First-principles data

When the (100) face of orthorhombic GdVO3 (space group Pnma) (film thickness 8.4 Å) is calculated with rVV10+U+SOC (remark: not the ground state), the largest spin moment on one atom is 6.805 μB and the largest orbital moment on one atom, in size is 0.068 μB. When HfTi2VO8 (space group Immm) is calculated with r²SCAN, the largest spin moment on one atom is 0.831 μB, the density of states within about 0.4 eV of the Fermi level is 0.229 states/eV per atom and the spin polarisation near the Fermi level is 99.76 %. We ran HISS on the (001) face of gamma-manganese dioxide (space group C2/m) (film thickness 15.0 Å) (remark: not the ground state) and found that its largest spin moment on one atom is 2.800 μB. When monoclinic Sr3IrO6 (space group C2/m) is calculated with HSE, the largest spin moment on one atom is 1.749 μB. When substitutional manganese on the copper site (Mn(Cu)) in monoclinic CuCdAlTe3 (space group Cm) (1 out of 6) is calculated with DD-RSH-CAM, the largest spin moment on one atom is 4.709 μB. When monoclinic Ca2Mn2VO8 (space group C2) is calculated with r²SCAN, the largest spin moment on one atom is 2.715 μB and the energy of mixing from Ca2V3O8 and Ca2Mn3O8 in the C2/m structure is -16.84 meV/atom. We ran r²SCAN on an atomically thin sheet of VPt2SSe5 and found that its largest spin moment on one atom is 1.257 μB. We ran AM05 on Hf2WIrO8 (space group Cmmm) (remark: doubtful) and found that its largest spin moment on one atom is 0.123 μB. We ran r2SCAN+rVV10 on rhombohedral Sc7NiI12 (space group R-3) and found that its largest spin moment on one atom is 0.571 μB. When rhombohedral NiRhF6 (space group R-3) is calculated with r2SCAN+rVV10, the largest spin moment on one atom is 1.792 μB. We ran N12 on a neutral lutetium self-interstitial (Lu(i)) in cubic lutetium fluoride (LuF3) (space group Pm-3m) (supercell size: 32 atoms) (remark: doubtful: the result may have an error that comes from the set-up or the analysis) and found that its largest spin moment on one atom is 0.182 μB. When the (10-10) face of rhombohedral VMoF6 (space group R-3) (film thickness 7.4 Å) is calculated with HISS, the largest spin moment on one atom is 2.021 μB. We ran sX-LDA on antiperovskite Fe3NiN (remark: doubtful: the cells may be in different spin or electronic states, so their differences needn't come from the stated change) and found that its largest spin moment on one atom is 3.617 μB. When trigonal Sr3VSi2O8 (space group P-3m1) is calculated with r2SCAN+D3(BJ), the largest spin moment on one atom is 2.196 μB. We ran r²SCAN on trigonal Ba3CaFe2O9 (space group P-3m1) and found that its largest spin moment on one atom is 2.389 μB. When the (001) surface of Cs2PuO2Cl4 (space group C2/m) (5.9 Å film) is calculated with HSEsol, the largest spin moment on one atom is 1.684 μB.